tetragonal CsWN2F (P4/mmm); PBE; calculated electronic band gap: 0.00 eV